First-principles data

[MS0] In3GaSc2P6 in C222: electron effective mass = 0.42 m₀
[r2SCAN] Y2TaNbO8 in C2: electron effective mass = 3.26 m₀
[HSEsol] ordered W0.2Mo0.8Se2 in Cm, 2D sheet, 2-layer slab: electron effective mass = 0.44 m₀
[r2SCAN+rVV10] Mg2HgZn2Te5 in Imm2: electron effective mass = 0.13 m₀
[r2SCAN+D3(BJ)] In2Ga4TeS3Se2 in Cm: electron effective mass = 0.27 m₀
[HSE06] Cs2SnCl4Br2 in I4/mmm: electron effective mass = 0.56 m₀
[r2SCAN+D3(BJ)] PbRuO3 in P21/m (remark: doubtful): electron effective mass = 2.90 m₀
[r2SCAN] Ga2AlNP2 in I-4m2: electron effective mass = 0.20 m₀
[HSE06+D3] As2OS2 in P1, sheet, 1 layer: electron effective mass = 0.92 m₀
[r2SCAN+rVV10] CrAlF6 in R-3: electron effective mass = 2.64 m₀
[HSE06+D3(BJ)] Mg2VI6 in C2/m, 2D sheet, 2-layer slab (remark: doubtful): electron effective mass = 1.36 m₀
[r2SCAN] Ba4PBiO in I4mm: electron effective mass = 0.26 m₀